First-principles data

[PBEsol] NiBe6O8 (space group #225): electron band mass = 0.83 m0
[r2SCAN] MgZn4Se4Te (space group Imm2): electron band mass = 0.14 m0
[rVV10] HfS2 (space group #166), ultrathin sheet, layer count 1: electron band mass = 0.44 m0
[TPSS] SnMgN2 (space group #122): electron band mass = 0.13 m0
[TASK] LaYO2Te (space group I4mm): electron band mass = 8.75 m0
[r2SCAN] Cs2Na4CuAgO4 (space group Cmmm) (remark: doubtful): electron band mass = 0.54 m0
[HSE06] Al6P5Sb (space group #5): electron band mass = 0.29 m0
[r²SCAN+rVV10+SOC] Mo4S2TeSe5 (space group #6) (remark: doubtful): electron band mass = 0.70 m0
[PBEsol] SnSi2GeSe8 (space group #5) (remark: doubtful): electron band mass = 0.60 m0
[PBEsol] SnSr4SiO8 (space group #22): electron band mass = 0.43 m0
[PBEsol] SnTi3Sc2Na2O12 (space group #146): electron band mass = 2.13 m0
[mTASK] Bi4SiGeO10 (space group #8): electron band mass = 0.47 m0